First-principles data

Within DFT (r2SCAN), Hf2CuSb3 (space group P-4m2, No. 115) is found to have a phonon-limited resistivity at 300 K along the best direction in r2SCAN of 33.07 μΩ cm, a ratio of the highest to the lowest resistivity by direction in r2SCAN of 4.01, a phonon-limited resistivity at 77 K by Ziman's formula in r2SCAN of 8.68 μΩ cm, a rise of the phonon-limited resistivity with temperature at 300 K in r2SCAN of 0.347 % per K, a Drude lifetime of the electrons at 300 K in r2SCAN of 7.1 fs and a plasma energy in r2SCAN of 3.94 eV.